Simulation summary

GW (G0W0 from PBE) gives tetragonal ordered In₀.₅Ga₀.₂₅Al₀.₂₅P [P4̄m2, no. 115] a theoretical band gap of 1.97 eV. Experimentally, In0.5Ga0.25Al0.25P (alloy, F-43m) has a band gap of 2.25 eV (disordered alloy, at direct-indirect crossover composition).